DFT results

bare Rh(111), surface Rh atom (bonded to 9 Rh, and to N of the adsorbate; 0.1 Å above the adsorbate-free surface's top heavy atom; one of 2 alike) beside intact adsorbed SiH(NMe2)3, coverage 1.01 per nm²; r²SCAN+rVV10 (remark: partly dissociated, with a bond stretched by over 18%; at best metastable, as a reacted form is lower); shortest bond length Rh-Rh 2.68 Å; longest bond length Rh-Rh 2.75 Å; bond length Rh-N (to the adsorbate) 2.10 Å